With r2SCAN, we obtain for tetragonal CsF₅Tl₄ in P4/n a calculated least direct gap of 3.81 eV.